Calculated properties

crystal; symmetry; system; method; result
In5Ga3Se7S; P3m1; +2.4% biaxial strain in the (0001) plane; HSE06+D3; "calculated direct gap E_g,dir 0.892 eV; energy relative to the unstrained structure 8.546 meV/atom; ⟨σ_∥⟩ (tension positive) 2.134 GPa"
monoclinic C10H16N2O3Se4; #15; lattice parameters set to C10H16N2O3S4 values; r2SCAN+D3(BJ); calculated direct gap E_g,dir 2.683 eV